First-principles data

ωB97M-V/SMD//B3LYP-D4 predicts that Si-Si bond cleavage in SiF3-SiH2F (a cluster model of silicon) by OH⁻ in aqueous solution (1 M etchant, 3 more waters treated explicitly, associative channel) (remark: this method missed its lab check) has a ΔG(INT1, adduct) at 25 °C relative to separated reactants of -88.4 kJ mol⁻¹, a Gibbs free energy of TS2 (Si–Si bond cleavage) relative to the separated reactants at 25 °C of -11.9 kJ mol⁻¹, a relative Gibbs energy ΔG of INT2 (bond cleaved, incoming group bound to the central atom, 25 °C, separated reactants as zero) of -27.3 kJ mol⁻¹, a ΔG(TS3, 2 H transfers) vs. separated reactants at 25 °C of -22.7 kJ mol⁻¹ and a ΔG of the product complex vs. separated reactants (25 °C) of -206.4 kJ mol⁻¹.

ωB97X-D3(BJ) predicts that the transition state of the gas-phase abstraction Cu(P(CH3)3)Cp + CH3 → Cu(P(CH2)(CH3)2)Cp + CH4 (doublet path) has a length of the C-H bond being cleaved of 1.33 Å, a MBO of the breaking C–H bond of 0.50, an interatomic distance R(C-H) of the incipient bond of 1.35 Å and a Mayer bond order (MBO) of the C–H bond being formed of 0.54.

rev-vdW-DF2//r2SCAN+rVV10 predicts that the reaction N(surface) + 3 HCl(g) → 3 Cl(surface) + NH3(g) on initially clean (100) surface of cubic TaN after 2.6 N per nm² were each replaced by 3 Cl (0.77 nm² supercell) (remark: not checked against measurements; r2SCAN+rVV10's magnetism here may be an artefact; the starting surface has a lower form) has a mean reaction energy between zero coverage and this coverage of -4.09 eV and a coverage-averaged reaction energy, 1.3 nm⁻² → this coverage of -3.96 eV.

r2SCAN+rVV10 on rev-vdW-DF2 geometries gives an ordered monolayer of the thiol C4H10S (R-SH → RS* + ½ H2, R = butyl) on bare (110)-oriented NiAl surface (grafting density 4.33 molecules/nm², 1 per simulation cell) (remark: not checked against measurements) a per-molecule reaction energy ΔEr (from the uncoated surface and gaseous reactant, ΔEr < 0 favorable) of -1.50 eV and a work function of the unfunctionalized surface of 4.90 eV.

HSE06 hybrid DFT gives Ag replacing Zn in wurtzite ZnO (minimum-energy configuration at every charge state) (remark: not checked against measurements) an algebraically smallest eigenvalue of Pij, the elastic dipole tensor, in the -1 charge state with EF at the valence-band edge (positive if the crystal expands) of 6.5 eV, an intermediate principal value of the elastic dipole tensor (positive = expansive) for charge state -1, Fermi level at the VBM of 6.5 eV and a maximum principal elastic dipole, charge -1, EF − E_VBM = 0 (positive for expansion) of 7.4 eV.

PBE0-D3(BJ) on r2SCAN+rVV10 geometries gives the reaction Si-O + NH3 → Si-NH2 + H-O of one molecule with one Si-O bond in Y2Si2O7 in the amorphous state (attack at Si with 4 O nearest neighbors, breaking a typical 1.64 Å bond to O, which has 2 Si and 1 Y neighbors and bond angles of 101° and 121° with that bond) (remark: a learned potential made the glass; the highest of 2 saddles) a calculated transition-state band gap at Γ of 6.63 eV.

r2SCAN+rVV10 gives β-Si3N4(0001) with 6.0 OH and 6.0 NH per nm², after adsorbing 2.7 HF per nm² (1.50 nm² cell) (remark: a rebuilt layer, which a real surface needn't reach; from a provisional projection; the starting surface has a lower form) a mean H-N ICOHP for added H bonded to 1 N of -8.82 eV and an avg. H-N bond order from ICOBI, added H on 1 N of 0.87.

LAK with a full core hole on r2SCAN geometries predicts that an O atom (neighbours Zn at 1.91 Å (which has 4 O), Zn at 1.99 Å (4 O), Zn at 2.02 Å (4 O), Zn at 2.49 Å (5 O)) in amorphous Ga-Zn mixed oxide with a molar Ga-to-Zn ratio of 1:5 (no defects, quench #7, broadening = 1 eV, energy calibrated to expt. ZnO peak) (remark: not checked against measurements; a learned potential made the glass) has a X-ray absorption cross-section σ at O K-edge peak 1 of 2 of 1.00 Mb and an O K-edge absorption cross section at the 2nd of 2 peaks of 0.66 Mb.

r2SCAN+rVV10//rev-vdW-DF2 predicts that SiH4* + Cl* → SiH3* + HCl* on Si-terminated Mo5Si3(110) (remark: the same calculation in rev-vdW-DF2 missed its lab check; only an estimate, as no saddle converged) has an activation barrier with respect to the separately adsorbed reactants of 2.05 eV.

r2SCAN+rVV10 on rescaled r2SCAN geometries gives Cl diffusing interstitially in Ti5Si3 (space group P63/mcm, #193) (remark: not checked against measurements) an activation barrier for 3D migration neglecting zero-point vibrational energy of 6.72 eV and a 3D diffusion barrier with r2SCAN zero-point correction of 6.71 eV.

LDA + Landauer transport gives Co at the Σ17 (410)[001] symmetric tilt grain boundary in fcc Cu (taking the place of copper atoms, 1.26 solute atoms per square nanometre) (remark: the same calculation in r2SCAN missed its lab check on pure metals' clean boundaries; the functionals differ widely on the added resistance; what a magnetic solute adds depends strongly on the functional; may not be converged) a segregation-induced change in GB specific resistance of 0.112 fΩ m², an AR of 0.237 fΩ m², a mean electron reflectance of 21.2 % and an areal Landauer conductance of 0.8967 ×10¹⁵ S/m².

DFT (PBEsol) gives the band of the Si-O stretch of O bonded to three La and Si (mixed with the rock of CH3 bonded to Si; skeletal bend at La bonded to six O; the lower in wavenumber of 2 such; one mode per cell) at the reacting site after the step SiMe3(NMe2) → SiMe3* + NMe2* on bare hexagonal La2O3(0001) (1.2 nm² surface cell) (remark: not checked against measurements; the product may have lower forms) an infrared intensity per cell for polarization perpendicular to the surface of 2.0 km/mol.

r2SCAN meta-GGA gives P replacing Si next to Cl replacing C in 4H-SiC (4H polytype, charge 0, Cs symmetry, local vibrational mode: the 2nd highest of 3, mostly of atoms other than the defect's P, in a phonon gap) a kinetic energy fraction of the mode localised on the 3rd largest contributor of the 3 C neighbours at 1.81 Å from the defect P of 0.03.

RPBE gives in-plane O diffusion at the Ir(111)/TiN(111) coincidence interface (N-terminated TiN) (surface cell ratio 16:13, misorientation 13.9°, ε1 = 0.8% and ε2 = 0.8% in TiN) (remark: the same calculation in r2SCAN missed its lab check; an idealized interface; metastable, as the host can rebuild around the defect; some host atoms leave their sites in the lowest form) an interstitial O migration energy along [-101] of 1.55 eV and an interstitial O migration energy along [1-21] of 1.55 eV.

transition-state theory on r2SCAN+rVV10 predicts that the reaction O-H* + VCl4 → O-VCl3* + HCl (first ligand exchange) on silanol-terminated SiO2(101) in the α-cristobalite structure, αOH = 4.9 OH/nm² (single silanols only) (1.63 nm² supercell) (remark: this method missed its lab check on barriers) has a log10 k (s⁻¹) for barrier crossing from the adsorbed state, 300 °C of 7.8 and a log10 k (s⁻¹) for barrier crossing from the adsorbed state, 400 °C of 8.4.

HSE06 hybrid DFT predicts that a B monovacancy next to C replacing N in BN (space group F-43m, #216) (charge 0, spin 1, about C3v symmetry, nucleus: N with 4 B at 1.56 to 1.58 Å, 2.46 Å from the atom with the most spin, mean of 6 alike) has a p-orbital spin population in the atom's PAW sphere of 0.029 electrons.